Computed values

formula	space group	case	functional	remark	result
ZnGaInO4	P2/m	O self-interstitial (O(i)), Ga and Zn ordered in rows, charge -1, spin 1/2, about Cs symmetry, nucleus: O with 1 Ga at 1.82 Å, 1 O at 2.08 Å, 2 Zn at 2.15 to 2.17 Å and 1 In at 2.31 Å, 2.08 Å from the atom with the most spin	r2SCAN on HSE06 geometries	this charge is never the stable one; the state is in doubt	¹⁷O quadrupolar coupling constant CQ -5.36 MHz; integrated spin magnetization in the atom's Voronoi volume 0.435 electrons
monoclinic ZrO2	P21/c	Sb on the Zr site (Sb(Zr)), charge 0, spin 1/2, about C1 symmetry, nucleus: O with 3 Zr at 2.11 to 2.22 Å, 2.55 Å from the atom with the most spin	hybrid DFT (HSE06)	this charge is never the stable one; the sign means little, as η is near 1	¹⁷O quadrupolar coupling constant CQ 0.74 MHz; asymmetry parameter η 0.98
Si2N2O	Cmc21	B on Si's site, charge +1, spin 1, about C1 symmetry, nucleus: O with 1 B at 1.42 Å and 1 Si at 1.64 Å, 2.49 Å from the atom with the most spin	r2SCAN on HSE06 geometries	-	¹⁷O quadrupolar coupling constant CQ -6.11 MHz; integrated spin magnetization in the atom's Voronoi volume 0.097 electrons
anatase TiO2	I41/amd	Al on the Ti site (Al(Ti)), charge +1, spin 1, about Cs symmetry, nucleus: O with 3 Ti at 1.91 to 2.02 Å, 2.71 Å from the atom with the most spin, mean of 2 alike	r2SCAN on HSE06 geometries	a lower, rearranged state exists	¹⁷O quadrupolar coupling constant CQ 1.22 MHz; integrated spin magnetization in the atom's Voronoi volume 0.067 electrons
alpha-quartz SiO2	P3221	Cu–N complex (Cu(i)–N(O)), charge -1, spin 1/2, about C1 symmetry, nucleus: O with 2 Si at 1.60 to 1.65 Å, 3.37 Å from the atom with the most spin	r2SCAN on HSE06 geometries	this charge is never the stable one	¹⁷O quadrupolar coupling constant CQ -5.09 MHz; integrated spin magnetization in the atom's Voronoi volume 0.018 electrons
monoclinic HfO2	P21/c	Al on Hf's site next to a vacancy of O, charge +2, spin 1/2, on the O site with 3 Hf at a mean 2.08 Å, about C1 symmetry, nucleus: O with 1 Al at 1.86 Å and 1 Hf at 2.13 Å, with the most spin	r2SCAN on HSE06 geometries	-	¹⁷O quadrupolar coupling constant CQ -11.1 MHz; integrated spin magnetization in the atom's Voronoi volume 0.744 electrons
wurtzite ZnO	P63mc	vacancy–Cu complex (V(Zn)–Cu(Zn)), charge -2, spin 1/2, about Cs symmetry, nucleus: O with 1 Cu at 1.92 Å and 3 Zn at 1.94 to 1.98 Å, 1.92 Å from the atom with the most spin	r2SCAN on HSE06 geometries	-	¹⁷O quadrupolar coupling constant CQ -0.58 MHz; integrated spin magnetization in the atom's Voronoi volume 0.050 electrons
tetragonal TiSrO3	I4/mcm	Mg on the Ti site (Mg(Ti)), charge -1, spin 1/2, about C1 symmetry, nucleus: O with 1 Ti at 1.95 Å, 1 Mg at 2.10 Å and 2 Sr at 2.57 to 2.61 Å, with the most spin	r2SCAN on HSE06 geometries	this charge is never the stable one; some of the distortion may be the host's own	¹⁷O quadrupolar coupling constant CQ -7.84 MHz; integrated spin magnetization in the atom's Voronoi volume 0.453 electrons
HfZrO4	Pc	interstitial N, polar orthorhombic phase, Hf and Zr in alternate (001) planes, charge -2, spin 1/2, about C1 symmetry, nucleus: O with 1 N at 2.05 Å, 3 Zr at 2.12 to 2.75 Å and 1 Hf at 2.14 Å, part of the defect, 2.05 Å from the atom with the most spin	DD-PBE0 on HSE06 geometries	this charge is never the stable one; the sign means little, as η is near 1	¹⁷O quadrupolar coupling constant CQ -2.87 MHz
rutile GeO2	P42/mnm	vacancy of Ge, charge -2, spin 1, about Ci symmetry, nucleus: O with 3 Ge at 1.88 to 1.93 Å, 2.48 Å from the atom with the most spin, mean of 2 alike	r2SCAN on HSE06 geometries	-	¹⁷O quadrupolar coupling constant CQ 6.63 MHz; integrated spin magnetization in the atom's Voronoi volume 0.084 electrons
α-Al2O3	R-3c	Mg on Al's site next to a vacancy of O, charge 0, spin 1/2, about C1 symmetry, nucleus: O with 4 Al at 1.87 to 1.98 Å, 3.26 Å from the atom with the most spin	r2SCAN on HSE06 geometries	-	¹⁷O quadrupolar coupling constant CQ 2.47 MHz; integrated spin magnetization in the atom's Voronoi volume 0.047 electrons
bixbyite In2O3	-	O–Ti complex (O(i)–Ti(In)), charge 0, spin 1/2, on the In site with 6 O at a mean 2.19 Å, about C1 symmetry, nucleus: O with 1 Ti at 1.85 Å, 1 O at 2.04 Å and 1 In at 2.15 Å, part of the defect and with the most spin	r2SCAN on HSE06 geometries	this charge is never the stable one	¹⁷O quadrupolar coupling constant CQ -6.90 MHz; integrated spin magnetization in the atom's Voronoi volume 0.518 electrons
β-Ga2O3	C2/m	Si on Ga's site next to interstitial O, charge 0, spin 1/2, on the Ga site with 4 O at a mean 1.84 Å, about C1 symmetry, nucleus: O with 1 Si at 1.76 Å, 2 Ga at 1.92 to 2.02 Å and 1 O at 2.01 Å, 2.01 Å from the atom with the most spin	r2SCAN on HSE06 geometries	this charge is never the stable one; the sign means little, as η is near 1	¹⁷O quadrupolar coupling constant CQ -2.15 MHz
zircon-type HfSiO4	-	H interstitial (H(i)), charge 0, spin 1/2, about C2 symmetry, nucleus: O with 1 Si at 1.64 Å and 2 Hf at 2.14 to 2.21 Å, 2.04 Å from the atom with the most spin, mean of 2 alike	PBEsol on HSE06 geometries	this charge is never the stable one; the sign means little, as η is near 1	¹⁷O quadrupolar coupling constant CQ -2.52 MHz
ZrSiO4	I41/amd	vacancy of O, charge -1, spin 1/2, about Cs symmetry, nucleus: O with 1 Si at 1.61 Å and 2 Zr at 2.21 to 2.26 Å, 2.26 Å from the atom with the most spin	r2SCAN on HSE06 geometries	the sign means little, as η is near 1	¹⁷O quadrupolar coupling constant CQ 2.53 MHz